Computed values

| crystal | case | method | remark | result |
|---|---|---|---|---|
| free-standing (010) slab of polar orthorhombic (Pca21) Hf0.5Zr0.5O2 with 2 cation layers | polar axis [001], Hf planes alternating with Zr planes, O → 2 F substitution at a coverage of 2 per 27 Å² on each surface | LDA on r2SCAN+rVV10 geometries | not checked against measurements; it may have no barrier to the lower form; only metastable | surface energy γ (mean of both faces, relative to the crystal and free HF and H2O at 0 K) -0.95 J/m2; formation energy relative to bulk monoclinic P21/c and gas-phase HF and H2O at 0 K -746.3 meV per cation; vacuum-level difference ΔE_vac between the two sides (absolute value) 0.00 eV |
| a free-standing (111) film of 5 cation layers cut from non-polar orthorhombic (Pbcn) HfO2 | indexed on a 4.9 × 5.7 × 5.2 Å cell, with 2 × (O replaced by 2 F) on each face per 48 Å² cell | one-shot HSE06 on r2SCAN+rVV10 orbitals and geometries | not checked against measurements | surface energy γ (mean of both faces, relative to the crystal and free HF and H2O at 0 K) -0.23 J/m2; formation energy relative to bulk monoclinic P21/c and gas-phase HF and H2O at 0 K -3.0 meV per cation; polymorph energy of the bulk from which the slab was cut, measured from the monoclinic (P21/c) bulk 65.4 meV per cation; total-energy change per oxygen atom of the bare film replaced by 2 F, with uptake of HF and release of H2O (exothermic if negative) -2.377 eV; ionisation potential shift relative to the clean slab (measured from the bulk valence band maximum, averaged over the two faces) 1.33 eV |
| free-standing (010) slab of polar orthorhombic (Pca21) ZrO2 with 6 cation layers | polar axis along c, under +3% biaxial strain, clean surfaces | HSE06 on r2SCAN+rVV10 geometries | not checked against measurements; it may have no barrier to the lower form; only metastable | surface energy γ (mean of both faces, relative to the equally strained crystal) 1.61 J/m2; formation energy from unstrained monoclinic (P21/c) bulk 608.4 meV per cation; vacuum-level difference ΔE_vac between the two sides (absolute value) 0.00 eV |